Computed values

orthorhombic SnGeSi4 (#20)
functional: DFT-r2SCAN
formation energy from the elements: 0.09 eV/atom

YScTaNbO8 (P2)
functional: DFT-r2SCAN
remark: doubtful: it includes the strain energy of another functional's geometry
formation energy from the elements: -3.46 eV/atom